Computed values

Ca3GeBr8 [R-3m, #166] by r2SCAN => r²SCAN bandgap excluding SOC 3.52 eV
C8H5NO4 [Pna21, #33] by r2SCAN => r²SCAN bandgap excluding SOC 2.99 eV
SrWN3 [P1] by r2SCAN => r²SCAN bandgap excluding SOC 1.34 eV
Lu2Te5O13 [P-1, #2] by r2SCAN => r²SCAN bandgap excluding SOC 3.36 eV
KTl3Cl4 [Cmmm, #65] by r2SCAN => r²SCAN bandgap excluding SOC 2.78 eV
Rb4PdP2S8 [P-1] by r2SCAN => r²SCAN bandgap excluding SOC 1.95 eV
Cs4Au2BiP [Amm2] by r2SCAN => r²SCAN bandgap excluding SOC 1.16 eV
TlBeInF4 [P21/m, #11] by r2SCAN => r²SCAN bandgap excluding SOC 2.08 eV
HgBeSe2 [Pna21] by r2SCAN => r²SCAN bandgap excluding SOC 1.44 eV
PbGeI4 [C2/m, #12] by r2SCAN => r²SCAN bandgap excluding SOC 2.37 eV
CaTiO3 [P4mm, #99] by r2SCAN => r²SCAN bandgap excluding SOC 2.62 eV; vs expt.: CaTiO3 (perovskite, Pnma): band gap 3.5 eV (approximate)
BaSn2F10 [C2/c, #15] by r2SCAN => r²SCAN bandgap excluding SOC 5.48 eV
KYbBi [P4/nmm] by r2SCAN => r²SCAN bandgap excluding SOC 0.19 eV
MgHgSi2As4 [I-4, #82] by r2SCAN => r²SCAN bandgap excluding SOC 1.14 eV
IrBrCl2 [C2/m, #12] by r2SCAN => r²SCAN bandgap excluding SOC 1.90 eV
K2CuVSe4 [Fddd, #70] by r2SCAN => r²SCAN bandgap excluding SOC 1.17 eV